Simulation summary

| Crystal | Space group | System | Functional | Mean isomer shift δ with respect to InSb [mm/s] |
|---|---|---|---|---|
| Fe2Sb2TaV | No. 6 | 121Sb Mössbauer spectroscopy | DFT-r2SCAN | 3.28 |
| La10Sb3Se7 | C2/m | 121Sb Mössbauer spectrum | r²SCAN+rVV10 | 1.16 |